First-principles data

Task: estimate the DFT (r2SCAN) result for BaPt3In2 (P6/mmm).
Answer: E_f -0.66 eV per atom

Q: What does r2SCAN+rVV10 give for LaIr2B2 (Fddd)?
A: The E_f is -0.83 eV per atom.

Q: What does r2SCAN+rVV10 give for triclinic Ag4Hg3Sn2Se9 (P1)?
A: The E_f is -0.25 eV per atom.

Q: What does r2SCAN+rVV10 give for SmBiO2Br2 (P4mm)?
A: The E_f is -2.27 eV per atom.

Task: estimate the DFT (r2SCAN) result for monoclinic SnSi29N40 (Pm).
Answer: E_f -1.22 eV per atom

Q: What does r2SCAN+rVV10 give for monoclinic Hf3CuGa3 (C2/m)?
A: The E_f is -0.54 eV per atom.

Q: What does hybrid DFT (HSE06) give for monoclinic Ag2TiO3 (C2/m)?
A: The E_f is -1.61 eV per atom.

Task: estimate the DFT (r2SCAN) result for rhombohedral AgCrSe2 (R3m).
Answer: E_f -0.58 eV per atom

Q: What does DFT (r2SCAN) give for orthorhombic Zr10In3Sb3 (Fmm2)?
A: The E_f is -0.61 eV per atom.

Q: What does DFT (r2SCAN) give for CuGaSnS4 (I-4)?
A: The E_f is -0.59 eV per atom.

Q: What does DFT (r2SCAN) give for Cu15Te8 (P3m1)?
A: The E_f is -0.06 eV per atom.

Q: What does r2SCAN+rVV10 give for Mg3CdS4 (P-4m2)?
A: The E_f is -1.43 eV per atom.

Task: estimate the DFT (r2SCAN) result for Rb2AgNbS4 (Fddd).
Answer: E_f -1.21 eV per atom

Task: estimate the r2SCAN+rVV10 result for orthorhombic Ti2Ni3Ir3 (Pmmm).
Answer: E_f -0.62 eV per atom

Q: What does HSEsol give for tetragonal Ag4CdZn7In4Te16 (I-4)?
A: The E_f is -0.47 eV per atom.

Task: estimate the hybrid DFT (HSE06) result for ZrOS (P213).
Answer: E_f -2.70 eV per atom

Q: What does r2SCAN+U give for CdFe2O4 spinel ferrite?
A: The E_f is -1.58 eV per atom.
In experiments on CdFe2O4 (Fd-3m), the formation enthalpy is -1065 kJ/mol (298 K).

Q: What does r2SCAN+rVV10 give for Ag3BiTe4 (C2/m)?
A: The E_f is -0.09 eV per atom.

Q: What does HSE06+D3 give for hexagonal GaTe?
A: The E_f is -0.39 eV per atom.
Measurements on GaTe (C2/m) find a formation enthalpy of -78.8 kJ/mol (298 K, calorimetry).

Task: estimate the r2SCAN+rVV10 result for monoclinic NbO2F (Cc).
Answer: E_f -3.09 eV per atom

Task: estimate the r2SCAN+rVV10 result for rhombohedral BiSb3Te6 (R-3m).
Answer: E_f -0.17 eV per atom

Task: estimate the DFT (r2SCAN) result for tetragonal SrNiGa3 (I4mm).
Answer: E_f -0.46 eV per atom

Q: What does r2SCANh give for tetragonal MgHgZn2S4 (I-42m)?
A: The E_f is -0.98 eV per atom.

Q: What does DFT (PBEsol) give for double perovskite LiLa2RuO6?
A: The E_f is -2.52 eV per atom.